Simulation summary

At the r2SCAN on HSE06 geometries level, a nearest-neighbor C(B)–v(B) pair in h-BN (space group P6₃/mmc) (at the measured lattice, charge 0, spin 1, about Cs symmetry, nucleus: N with 2 B at 1.40 Å, with the most spin) (remark: not fully relaxed) shows a quadrupole coupling eQVzz/h of ¹⁴N of 3.86 MHz and a net spin on the atom (in its Voronoi cell) of 0.783 electrons.